First-principles data

O dangling bond (backed by three Hf) near the interface of amorphous HfO2 on monolayer WS2, 1.9 Å into the amorphous HfO2 from interface 1
functional: HISS
remark: one site in one model; shallow levels aren't counted
stable net charge for a Fermi energy anywhere between the band edges of the WS2 monolayer: -1 e